First-principles data

[r²SCAN] Cu3Ag [P4/nmm], (100) surface plane, film 4.1 angstroms in thickness (remark: doubtful): work function = 4.22 eV
[r2SCAN+D3(BJ)-ATM] Pd2P [Fm-3m], (111) surface, 9.8 Å film: work function = 4.33 eV
[PBEsol] CuCo3 [R-3m], (11-20) surface plane, film 4.9 angstroms in thickness: work function = 4.52 eV
[PBEsol] PdPt4Fe5 [P4/mmm], (101) surface plane, film 10.6 angstroms in thickness: work function = 4.77 eV
[HISS] Cu4Y3Si2 [C2/m], (110) surface plane, film 7.6 angstroms in thickness: work function = 3.94 eV
[PBEsol] Sn4Cu [P4/nbm], (100) surface plane, film 12.6 angstroms in thickness (remark: doubtful: this method may have relaxed the cell to another structure than the given one): work function = 4.19 eV
[PBEsol] Mn2NbS6, 2D form: work function = 5.60 eV
[PBEsol] Cr3N2 [R-3c], (0001) surface, 7.1 Å film: work function = 5.70 eV